Calculated properties

Task: estimate the TASK on r²SCAN+rVV10 geometries result for HfS2 (P-3m1) with P on 1.04% of the S sites (3.1×10²⁰ cm⁻³) (bulk layered crystal, periodic array of neutral dopants, at the undoped r2SCAN+rVV10 lattice, no spin-orbit coupling) (remark: not checked against measurements; one dopant per cell can't show mixed charge states).
Answer: free carriers per dopant in the host bands 0.00

Task: estimate the harmonic transition-state theory on optB88-vdW//rev-vdW-DF2 result for CO2(ads) → CO(ads) + O(ads) on the Ir(100) surface (remark: the same calculation in rev-vdW-DF2 missed its lab check on barriers).
Answer: log10 of the rate constant of the forward reaction in s⁻¹ at 200 °C 13.0, log10 of the rate constant of the forward reaction in s⁻¹ at 300 °C 13.1, log10 of the rate constant of the forward reaction in s⁻¹ at 400 °C 13.1, 300 °C reverse rate constant per site at unit coverages, log10(k/s⁻¹) 3.2 and log10 of the fraction of gas-phase collisions with the surface that lead to reaction at 300 °C -1.6

Q: What does harmonic transition-state theory on optB88-vdW//rev-vdW-DF2 give for NH* + O* → OH* + N* on NiAl (100), Al-terminated surface (remark: the same calculation in rev-vdW-DF2 missed its lab check on barriers)?
A: The base-10 logarithm of the per-site forward rate constant in s⁻¹ at 200 °C and unit coverages is -0.9, the base-10 logarithm of the per-site forward rate constant in s⁻¹ at 300 °C and unit coverages is 1.5, the base-10 logarithm of the per-site forward rate constant in s⁻¹ at 400 °C and unit coverages is 3.2 and the 300 °C reverse rate constant per site at unit coverages, log10(k/s⁻¹) is 3.9.

Task: estimate the HSE06 result for K on Al's site in InAlP2 (P-4m2).
Answer: E_ZPL (electron capture, initial charge -1) 1.18 eV, lattice relaxation energy for electron capture by the -1 charge state 0.26 eV, avg. phonon energy (e⁻ capture at q = -1) 33 meV, lower bound on the Huang–Rhys factor S for electron capture in charge state -1 7.9, classical barrier height E_b for radiationless electron capture at defect charge -1 0.81 eV and emission maximum assuming radiative electron capture by a center of charge -1 0.92 eV

Q: What does r²SCAN+rVV10 give for a free-standing (011) slab of polar orthorhombic (Pca21) Hf0.5Zr0.5O2 with 8 cation layers (polar axis c, Hf and Zr in alternate planes, with 1 × (O replaced by NH) on each face per 37 Å² cell) (remark: not checked against measurements; includes the effect of the field from its faces' net charge; it may have no barrier to the lower form; only metastable)?
A: The excess stress per surface in the direction of the 5.25 Å cell edge (positive values tensile) is -1.92 N/m, the half the slab's total excess 2D stress perpendicular to the 5.25 Å lattice vector (tensile positive) is 2.48 N/m and the excess shear stress abs(σ_12) per slab surface (axis 1 along the 5.25 Å lattice vector) is 2.27 N/m.

Task: estimate the PBEsol on HSE06 geometries result for the F-Ti pair (FO–TiHf) in tetragonal HfSiO4 (hafnium orthosilicate) (I4_1/amd) (charge 0, spin 1/2, about Cs symmetry, nucleus: Hf with 8 O at 2.11 to 2.27 Å, 3.57 Å from the atom with the most spin) (remark: hardly checked against measurements for such a metal; the isotropic part lacks core polarization).
Answer: isotropic hyperfine coupling constant of ¹⁷⁷Hf 12.9 MHz and dipolar ¹⁷⁷Hf hyperfine coupling constant T (A∥ = a_iso + 2T) 0.54 MHz

Q: What does rev-vdW-DF2 give for the reaction O3* → O2* + O* on Ru(0001) precovered with 2.9 PF3 per nm² (1.02 nm² cell) (remark: this method missed its lab check on clean surfaces' barriers; an adsorbed state may be short-lived; no saddle was found on the path)?
A: The proposed-path E_max relative to infinitely separated product adsorbates is 6.48 eV.

Q: What does rev-vdW-DF2 give for the band of the bend of OH bonded to two Hf (the 4th highest in wavenumber of 4 such; one mode per cell) at the reacting site after the step O-H* + RuCp2 → O-Ru(C5H5)* + CpH on hydroxylated monoclinic HfO2(-111) slab carrying 2.3 bridging and 2.3 terminal OH groups per square nanometer (1.3 nm² cell) (remark: such values missed their lab check in r2SCAN+rVV10; the product may have lower forms)?
A: The harmonic wavenumber is 720 cm^-1.

Task: estimate the HSE06 (relaxed in HSE06) result for Cl_O in amorphous In-Ga-Zn-O (In:Ga:Zn = 1:4:1) (at an O site originally bonded to Ga at 1.85 Å, Ga at 1.90 Å, Ga at 2.13 Å, Zn at 2.20 Å) (remark: a learned potential made the glass; not checked against measurements; one site in one model).
Answer: (+1/-1) defect level below the bottom of the conduction band -0.13 eV

Task: estimate the r²SCAN with HSE06 band edges result for Pd on the Al site (PdAl) in monoclinic ordered In0.125Al0.875N (Cm) (an ordered alloy, on the 2a site with 4 N neighbours at a mean 1.91 Å, with chemical potentials relative to the elements of -1.53 eV for Pd and -3.06 eV for Al) (remark: the defect may not keep this charge in a larger cell; an unsure finite-size correction; not checked against measurements).
Answer: energy of formation for net charge +3 with the electron chemical potential at the VBM 4.30 eV

Task: estimate the LAK on r²SCAN geometries result for an O atom (bonded to 3 Ga; to 2 Ga and 1 Zn without the defect; 3.62 Å from the defect) at interstitial H (charge -1; as a hydroxyl; nearest metals Ga at 2.5 Å, Ga at 2.8 Å, Ga at 2.8 Å, Ga at 2.8 Å and Zn at 3.2 Å) in amorphous GaZnO_x (Ga/Zn = 5/1) (remark: such values missed their lab check; a learned potential made the glass; metals trap two of the electrons; the sign means little, as η is near 1).
Answer: ¹⁷O quadrupolar coupling constant C_Q 3.54 MHz

Task: estimate the r²SCAN+rVV10 result for a C atom (bonded to H and 2 C, and to Si of the surface) of intact adsorbed Ru(EtCp)2 on uncovered (100) face of Si0.5Ge0.5, reconstructed into asymmetric dimers with primitive (2×2) periodicity (coverage 0.82 per nm²) (remark: one random arrangement of the alloy; partly dissociated, with a bond stretched by over 18%).
Answer: bonded C–H distance 1.10 Å, shortest C–C bond length 1.48 Å, length of the longest carbon–carbon bond 1.50 Å, adsorbate–surface C–Si bond length 1.94 Å and z − z(top heavy atom of the adsorbate-free surface) 1.4 Å